{"formula": "Sr2ZrSnO6", "sg": "#87", "case": "uniaxial strain ε = -1.6% along [001]", "xc": "LAK", "calculated minimum vertical band gap [eV]": 5.162}
{"formula": "TaWMoN3", "sg": "#146", "xc": "GGA-PBE", "lattice parameter a [Å]": 5.030, "c lattice constant [Å]": 8.612, "crystallographic density Dx [g/cc]": 13.28, "mean nearest-neighbor separation [Å]": 2.198, "smallest first-neighbour distance of nitrogen [Å]": 2.195, "maximum first-shell bond length around nitrogen [Å]": 2.216}